DFT results

Formula  Space group  Case  Theory  Remark  Result  observed
tetragonal WSi2 (112) surface  I4/mmm  outer planes as cut: W/Si/Si/W at depths of 0.0/0.7/1.3/2.0 Å, axes: 3.2 × 3.2 × 7.9 Å  rev-vdW-DF2  not checked against measurements  work function φ 4.13 eV  WSi2 (I4/mmm): work function 4.62 eV
the Σ9 (110)/(-7-78)[1-10] asymmetric tilt grain boundary in bcc W  -  -  PBEsol + Landauer transport  the same calculation in r2SCAN missed its lab check  area-specific resistance 1.58 fΩ m²; 1 − T̄ for electrons incident from the (110) grain (T̄ = mean transmission probability) 57.8 %; 1 − T̄ for electrons incident from the (-7-78) grain (T̄ = mean transmission probability) 60.1 %; Landauer G/A 0.3724 ×10¹⁵ S/m²  -